Simulation summary

- Sn<sub>4</sub>SbP<sub>2</sub> (space group #166): GGA-PBEsol formation energy -0.04 eV per atom
- AlGaP2S6Se2 (space group P1): r²SCAN lattice parameter a 5.616 Å, b-axis lattice constant 5.721 Å, unit-cell edge length c 5.919 Å, density ρ 2.966 g/cm3, average nearest-neighbour interatomic distance 2.116 Å, average distance between Al and its 4 nearest neighbours 2.306 Å
- Rb2PdCl4F2 (space group C2/m): RS-DDH calculated largest gap near E<sub>F</sub> 3.772 eV, calculated occupied-unoccupied gap 3.772 eV
- W<sub>5</sub>Ta<sub>3</sub> (space group #123), (110) slab, 6.8 Å thick film: EAM (force field) surface energy per unit area 2.28 J/m^2
- Sc2C (space group P-3m1), Sc-site Na, 1 of 18 replaced: GGA-PBEsol substitutional energy 2.53 eV
- La5P4S (space group C2/m), As substituting for P (site 1 of 2), 1 in 12: GGA-PBEsol DOS within ~0.4 eV of E<sub>F</sub> 0.238 states/eV per atom
- Sc3C2Sb (space group P63/mmc), neutral Sb vacancy, 36-atom cell: MS-B86bl (remark: doubtful: the average over energy may be far from the value at the Fermi level itself, and can even change the other way) DOS within ~0.4 eV of E<sub>F</sub> 0.505 states/eV per atom
- Ga<sub>4</sub>Pt<sub>4</sub>La<sub>3</sub> (space group #12), nickel at the platinum position (NiPt) (6-fold site), 1-in-12 replacement: optB88-vdW DOS within ~0.4 eV of E<sub>F</sub> 0.505 states/eV per atom
- VTa<sub>2</sub>O<sub>6</sub> (space group #136), antimony at the vanadium position (Sb<sub>V</sub>), 1-in-4 replacement: r2SCAN+rVV10 (remark: not the ground state; doubtful: the moment doesn't fit the electron count, so bands are partly filled on this k-mesh) total spin moment m<sub>s</sub> of the cell 8.875 μB, maximum spin magnetic moment on a single atom 2.229 μB
- CoBa<sub>2</sub>N<sub>2</sub> (space group #12): GGA-PBEsol DOS within ~0.2 eV of E<sub>F</sub> 0.476 states/eV per atom, spin polarization P close to the Fermi level -59.77 %, VRH shear modulus G 19.75 GPa, E<sub>VRH</sub> 51.49 GPa, maximum spin magnetic moment on a single atom 0.787 μB, Voigt-Reuss-Hill Poisson ratio ν<sub>VRH</sub> 0.303
- MoW<sub>2</sub>TaP<sub>4</sub> (space group #187), sulfur at the phosphorus position (SP) (next to 3 Ta and 3 W), 1-in-16 replacement: GGA-PBEsol DOS within ~0.4 eV of E<sub>F</sub> 0.404 states/eV per atom
- La-Sc-Cu-Ni compound LaScCuNi3 (space group No. 156): r²SCAN formation energy -0.27 eV per atom
- chalcopyrite silver aluminum sulfide, rhenium at the silver position (ReAg), 1-in-8 replacement: SevenNet-0 (machine-learned potential) substitutional energy 2.85 eV
- NiCoSi (space group #62), chromium at the silicon position (CrSi), 1-in-8 replacement: r²SCAN (remark: doubtful: the average over energy may be far from the value at the Fermi level itself, and can even change the other way) DOS within ~0.4 eV of E<sub>F</sub> 0.812 states/eV per atom
- FeMgRb<sub>2</sub>H<sub>6</sub> (space group #164): GGA-PBEsol conduction-band effective mass 1.56 m0
- Y3NiIn5 (space group P-62m): PET-OMat-S (machine-learned potential) frequency of the lowest Γ-point optical mode (negative values denote imaginary frequencies) 76.99 cm⁻¹
- Sc<sub>4</sub>GaC<sub>2</sub>Bi (space group #187): r²SCAN DOS within ~0.2 eV of E<sub>F</sub> 0.284 states/eV per atom
- V<sub>3</sub>C (space group #62), (010) slab, 9.8 Å thick film: GGA-PBEsol DOS within ~0.2 eV of E<sub>F</sub> 1.000 states/eV per atom
- GaAl2Sb3 (space group Cc): r2SCAN+D4 calculated lowest direct band-gap energy E<sub>dir</sub> 1.260 eV
- MoW<sub>2</sub>Ge<sub>2</sub>Si<sub>4</sub> (space group #107), (110) slab, 6.9 Å thick film: rev-vdW-DF2 work function φ 4.54 eV
- Hf4ZrC4 (space group I4/m), Si substituting for C, 1 in 16: r²SCAN substitutional energy 3.04 eV
- Ir<sub>2</sub>HfSc (space group #123): GGA-PBEsol frequency of the lowest Γ-point optical mode (negative values denote imaginary frequencies) 83.19 cm⁻¹
- SnZnMg (space group #36): HSE (remark: doubtful) DOS within ~0.4 eV of E<sub>F</sub> 0.200 states/eV per atom
- ZnNaKO<sub>2</sub> (space group #15), (110) slab, 9.7 Å thick film: SCAN+rVV10 ionisation energy 3.07 eV